Calculated properties

Within RPBE, interfacial diffusion of Mn at the Cu(111)/α-Al₂O₃(0001) coincidence interface with Al termination (matched at 13:4 surface cells, rotated by 13.9°, Al2O3 strained by -4.2% and -4.2%) (remark: the same calculation in r2SCAN missed its lab check; an idealized interface; the cell's two interfaces act on each other across the thin layer) is found to have an E_m of the substitutional Mn–Cu vacancy pair along [1̄01] of 1.54 eV, an E_m of the substitutional Mn–Cu vacancy pair along [12̄1] of 1.54 eV, a manganese interstitial or interstitialcy migration barrier in the [1̄01] direction of 1.04 eV and a manganese interstitial or interstitialcy migration barrier in the [12̄1] direction of 1.04 eV.